{"compound": "Ba2TiMnSb4", "space_group": "I-4m2", "method": "DFT (PBEsol)", "remark": "doubtful", "density of electronic states g(E) within roughly 0.2 eV on either side of the Fermi level [states/eV per atom]": 0.514, "spin polarization P close to the Fermi level [%]": -81.61, "maximum site-projected spin moment [Bohr magnetons]": 3.820}
{"compound": "MoCo", "system": "(101) slab, ≈8-Å-thick layer, film plane {111} in the underlying cubic frame", "method": "DFT (PBEsol)", "density of electronic states g(E) within roughly 0.2 eV on either side of the Fermi level [states/eV per atom]": 1.268}
{"compound": "TiAu2", "space_group": "I4/mmm", "method": "WC", "density of electronic states g(E) within roughly 0.2 eV on either side of the Fermi level [states/eV per atom]": 0.586, "mean magnitude of the group velocity on the Fermi surface [10⁵ m/s]": 2.137, "spin polarization P close to the Fermi level [%]": 35.87, "maximum site-projected spin moment [Bohr magnetons]": 0.248}
{"compound": "ordered Sn0.5Ge0.5", "space_group": "P63mc", "method": "DFT (r2SCAN)", "density of electronic states g(E) within roughly 0.2 eV on either side of the Fermi level [states/eV per atom]": 0.019}
{"compound": "PdPtTe2", "space_group": "R3m", "system": "(11-20) slab, t_film = 8.0 Å", "method": "DFT (PBE)", "density of electronic states g(E) within roughly 0.2 eV on either side of the Fermi level [states/eV per atom]": 0.616}
{"compound": "Ta2WN3", "space_group": "P-62m", "system": "(10-10) slab, t_film = 8.9 Å", "method": "DFT (PBE)", "density of electronic states g(E) within roughly 0.2 eV on either side of the Fermi level [states/eV per atom]": 0.442}
{"compound": "CuGaAl", "system": "(110) slab, around 8 angstroms thick, outermost aluminum swapped out for zinc", "method": "DFT (PBEsol)", "density of electronic states g(E) within roughly 0.2 eV on either side of the Fermi level [states/eV per atom]": 0.320}
{"compound": "NbMo", "space_group": "Pm-3m", "system": "(110) slab, t_film = 9.1 Å", "method": "DFT (PBEsol)", "density of electronic states g(E) within roughly 0.2 eV on either side of the Fermi level [states/eV per atom]": 0.886}
{"compound": "TiWRu2", "space_group": "P4/mmm", "system": "(110) slab, t_film = 12.5 Å", "method": "DFT (PBE)", "density of electronic states g(E) within roughly 0.2 eV on either side of the Fermi level [states/eV per atom]": 0.856}
{"compound": "Sn3CGe2", "space_group": "P3m1", "system": "(11-20) slab, t_film = 6.1 Å", "method": "DFT (r2SCAN)", "remark": "doubtful", "density of electronic states g(E) within roughly 0.2 eV on either side of the Fermi level [states/eV per atom]": 0.225}
{"compound": "purple plague (AuAl2)", "space_group": "Fm-3m", "system": "(111) slab, t_film = 3.5 Å", "method": "WC", "density of electronic states g(E) within roughly 0.2 eV on either side of the Fermi level [states/eV per atom]": 0.390}
{"compound": "rocksalt HfN", "system": "(001) slab, t_film = 6.7 Å", "method": "DFT (LDA)", "density of electronic states g(E) within roughly 0.2 eV on either side of the Fermi level [states/eV per atom]": 0.321}
{"compound": "B1 LaS", "system": "(001) slab, t_film = 17.4 Å", "method": "DFT (PBEsol)", "density of electronic states g(E) within roughly 0.2 eV on either side of the Fermi level [states/eV per atom]": 0.495}
{"compound": "TaWMo2", "space_group": "Fm-3m", "method": "DFT (PBE)", "density of electronic states g(E) within roughly 0.2 eV on either side of the Fermi level [states/eV per atom]": 0.466, "mean magnitude of the group velocity on the Fermi surface [10⁵ m/s]": 7.123, "G_Hill [GPa]": 116.4, "Hill Young's modulus EH [GPa]": 303.2, "C11 [GPa]": 450.1, "C12 [GPa]": 159.1}
{"compound": "AgCu2AuSn2", "space_group": "I4mm", "system": "(100) slab, t_film = 4.1 Å", "method": "PBE+D3(BJ)", "density of electronic states g(E) within roughly 0.2 eV on either side of the Fermi level [states/eV per atom]": 0.433}
{"compound": "Ba2Ag2PBi", "space_group": "P-6m2", "method": "DFT (PBEsol)", "remark": "doubtful", "density of electronic states g(E) within roughly 0.2 eV on either side of the Fermi level [states/eV per atom]": 0.085}
{"compound": "CoCu3Sn4", "space_group": "P-3m1", "method": "DFT (PBE)", "density of electronic states g(E) within roughly 0.2 eV on either side of the Fermi level [states/eV per atom]": 0.407}
{"compound": "VSi2", "system": "(0001) slab, around 8 angstroms thick, outermost vanadium swapped out for tantalum", "method": "revPBE", "density of electronic states g(E) within roughly 0.2 eV on either side of the Fermi level [states/eV per atom]": 0.699}
{"compound": "RuNiAl2", "space_group": "P4/mmm", "system": "(110) slab, t_film = 6.3 Å", "method": "DFT (PBEsol)", "density of electronic states g(E) within roughly 0.2 eV on either side of the Fermi level [states/eV per atom]": 0.487}
{"compound": "Mo2C", "space_group": "Pbcn", "system": "(001) surface, 10.4 Å film", "method": "DFT (PBE)", "density of electronic states g(E) within roughly 0.2 eV on either side of the Fermi level [states/eV per atom]": 0.745}
{"compound": "AgCu2Sn", "space_group": "Cmcm", "method": "DFT (PBEsol)", "remark": "doubtful", "density of electronic states g(E) within roughly 0.2 eV on either side of the Fermi level [states/eV per atom]": 0.278}
{"compound": "HfZrCN", "space_group": "Pmn21", "system": "(100) slab, t_film = 6.4 Å", "method": "r2SCAN+D3(BJ)", "density of electronic states g(E) within roughly 0.2 eV on either side of the Fermi level [states/eV per atom]": 0.477}
{"compound": "Pd4Se", "space_group": "P-421c", "system": "(001) slab, t_film = 5.6 Å", "method": "DFT (r2SCAN)", "density of electronic states g(E) within roughly 0.2 eV on either side of the Fermi level [states/eV per atom]": 0.777}
{"compound": "ordered PdGe0.5Si0.5", "space_group": "P21", "method": "PW91", "density of electronic states g(E) within roughly 0.2 eV on either side of the Fermi level [states/eV per atom]": 0.295}
{"compound": "Hf2ZrCN2", "space_group": "P-3m1", "system": "(10-10) slab, t_film = 8.4 Å", "method": "DFT (PBE)", "density of electronic states g(E) within roughly 0.2 eV on either side of the Fermi level [states/eV per atom]": 0.328}
{"compound": "Lu2Al2GeSi", "space_group": "Imm2", "system": "(100) surface, 4.0 Å film", "method": "RPBE+D3", "density of electronic states g(E) within roughly 0.2 eV on either side of the Fermi level [states/eV per atom]": 0.787}
{"compound": "Al2Cu", "space_group": "P2/m", "method": "DFT (PBE)", "density of electronic states g(E) within roughly 0.2 eV on either side of the Fermi level [states/eV per atom]": 0.282}
{"compound": "MoGe", "space_group": "P213", "system": "(001) surface, 10.0 Å film", "method": "DFT (PBEsol)", "density of electronic states g(E) within roughly 0.2 eV on either side of the Fermi level [states/eV per atom]": 0.700}
{"compound": "AuGaTe2", "space_group": "R3m", "method": "DFT (PBE)", "density of electronic states g(E) within roughly 0.2 eV on either side of the Fermi level [states/eV per atom]": 0.271}
{"compound": "ordered Ta0.5Nb0.5", "system": "(100) slab, around 10 Å thick, {100} surface in the parent cubic setting, substitutional Hf on the outermost Nb sites", "method": "DFT (r2SCAN)", "remark": "doubtful", "density of electronic states g(E) within roughly 0.2 eV on either side of the Fermi level [states/eV per atom]": 0.909}
{"compound": "BiPd", "space_group": "P63/mmc", "system": "(10-10) slab, t_film = 11.1 Å", "method": "DFT (PBE)", "remark": "doubtful", "density of electronic states g(E) within roughly 0.2 eV on either side of the Fermi level [states/eV per atom]": 0.642}
{"compound": "δ′-Ti2N", "system": "(001) slab, t_film = 8.8 Å", "method": "rev-vdW-DF2", "density of electronic states g(E) within roughly 0.2 eV on either side of the Fermi level [states/eV per atom]": 0.563}